First-principles data

With RPBE, we obtain for a Ga dangling bond (backed by two As and one O) near the interface of Al2O3 on cation-terminated In0.5Ga0.5As(001) (0.5 Å into the In0.5Ga0.5As from interface 1, the upper cation-terminated (001) face of In0.5Ga0.5As against Al2O3, total charge 0, reaction: Ga-H → bare Ga + H in a nearby bond) (remark: one path at one site in one model; the bonds that change differ from those named; not checked against measurements) a forward energy barrier of 1.53 eV.